First-principles data

According to HSE06, the O–vacancy complex (ON–VGa) in wurtzite GaN [P6_3mc] (charge +1, spin 3/2, about Cs symmetry, nucleus: Ga with 4 N at 1.93 to 1.95 Å, 1.93 Å from the atom with the most spin) (remark: a state with opposed spins is lower; the ground state is unsure) has a quadrupole coupling eQVzz/h of ⁶⁹Ga of 12.0 MHz, a field-gradient asymmetry η of 0.15, a net spin on the atom (in its Voronoi cell) of -0.005 electrons, a net s spin on the atom (in its PAW sphere) of -0.006 electrons, a net p spin on the atom (in its PAW sphere) of -0.012 electrons and a net d spin on the atom (in its PAW sphere) of 0.009 electrons.